r2SCAN on HSE06 geometries predicts that an interstitial hydrogen atom adjacent to a gallium-site vacancy in monoclinic indium gallium zinc oxide (space group P2/m, monoclinic) (Ga and Zn ordered in rows, charge -1, spin 1/2, about C1 symmetry, nucleus: Ga with 5 O at 1.86 to 2.18 Å, 1.89 Å from the atom with the most spin) (remark: this charge is never the stable one) has a nuclear quadrupole coupling constant (NQCC) of gallium-69 of -10.3 MHz and an integrated spin magnetization in the atom's Voronoi volume of -0.010 electrons.